At the r2SCAN level, Sn3CoNi12 (P4/mmm) shows a N(E) within ~0.4 eV of E_F of 0.796 states/eV per atom, an electron spin polarization in an energy window around E_F of -42.26 % and a largest atomic spin magnetic moment of 2.161 Bohr magnetons. At the PBEsol level, Pd8Zn2P (C2/m) shows a N(E) within ~0.4 eV of E_F of 0.473 states/eV per atom. At the r2SCAN level, Sc8Fe3RuPd4 (I4/mmm) (at 12 GPa) shows a N(E) within ~0.4 eV of E_F of 0.281 states/eV per atom. At the HSE06 level, Ni2CoWMoSi4 (C2) (at 16 gigapascals) shows a N(E) within ~0.4 eV of E_F of 0.272 states/eV per atom.